Computed values

InGaZnO4 (amorphous, quench rate = 270 K/ps), Zn atom (bonded to 4 O at 1.93 to 2.04 Å), pristine structure from quench run 5 | r²SCAN with semicore states (remark: such values missed their lab check; a learned potential made the glass) | quadrupole coupling C_Q of ⁶⁷Zn: 16.7 MHz